First-principles data

K3V(O2)4 (I-42m) by DD-r²SCANH -> calculated VBM–CBM gap 5.30 eV